Calculated properties

When Ta4NbVN6 (P3) is calculated with PBEsol, the computed band gap is 0.00 eV.

We ran r2SCAN on the (11-20) surface plane of HfZr2S6 (P-3m1) (d_slab = 9.4 Å) and found that its computed band gap is 0.53 eV.

We ran PBEsol on the (100) surface plane of SnGeO4 (Pmn21) (d_slab = 7.7 Å) and found that its computed band gap is 0.48 eV.

When the (11-20) surface plane of MgPbSSe (R3m) (d_slab = 8.1 Å) is calculated with PBE0@PBE, the computed band gap is 3.33 eV.

When the (110) surface plane of NbW6 (C2/m) (d_slab = 8.8 Å) is calculated with PBE, the computed band gap is 0.00 eV.

When the (100) surface plane of Si5C2Ge3 (Imm2) (d_slab = 5.2 Å) is calculated with LDA, the computed band gap is 0.00 eV.

When HfZrBr7Cl (P1) is calculated with PBE+D3(BJ), the computed band gap is 2.77 eV.

We ran AM05 on the (11-20) surface of MnNiTe2 (R-3m) (3.8 Å film) (remark: doubtful) and found that its computed band gap is 0.00 eV.

When Li2Sb2Se3S (Pm) is calculated with HSE06, the computed band gap is 0.34 eV.

We ran PBEsol on the (001) surface plane of InBeN (Cmce) (d_slab = 5.0 Å) and found that its computed band gap is 0.86 eV.

Experiment gives bulk GeBiSbTe4 (trigonal, R-3m) a band gap of 0.2 eV. We ran SCAN on a sheet of GeBiSbTe4 (R3m) (2 layers) and found that its computed band gap is 0.00 eV.

When a two-dimensional (2D) nanosheet of In2SeS (P-3m1) (thickness of 2 layers) is calculated with HSE06@PBE, the computed band gap is 1.85 eV.